Computed values

Mg3La3Ir2Au in P-62m, no. 189; SOGGA (remark: doubtful: it includes the strain energy of another functional's geometry); formation energy from the elements: -0.54 eV per atom
RuNbO4 in P-421m; GGA-PBEsol; DOS within ~0.4 eV of E_F: 0.351 states/eV per atom
VPO5 in P4/nmm, no. 129, 2D sheet, thickness of 2 layers; HSE06+D3; CBM effective mass: 1.98 m_0
YIrGe in Pnma, no. 62; r2SCAN+SOC; DOS within ~0.4 eV of E_F: 0.367 states/eV per atom
SiSTe in P21/c, no. 14; MN12-SX; calculated band-gap energy: 2.72 eV
SrMg4La5 in P4/mmm, neutral Mg-on-La antisite (13-fold site), 40-atom cell; GGA-PBEsol; DOS within ~0.4 eV of E_F: 1.146 states/eV per atom
ordered Sn0.5Ge0.25Si0.25O2 in P2/m, no. 10; r²SCAN; static dielectric constant κ: 13.1
NbRh(101) in P4/mmm, no. 123, slab thickness = 4.6 Å; r²SCAN (remark: doubtful: the cells may differ in a second way, such as a distortion that only some of them made, so their differences needn't come from the stated change); WF: 4.57 eV